DFT results

Calculations on the N–Sn complex (NO–SnHf) in baddeleyite-type HfO<sub>2</sub> (charge -1, on the O site with 4 Hf at 2.14 to 2.25 Å, atom: N with 1 Sn at 2.06 Å, 3 Hf at 2.15 to 2.21 Å and 1 O at 2.57 Å, part of the defect) with HSE06 ΔSCF on r2SCAN geometries (remark: such values missed their lab check) yield a N 1s core-level shift with respect to N_O in the -1 charge state of 0.38 eV.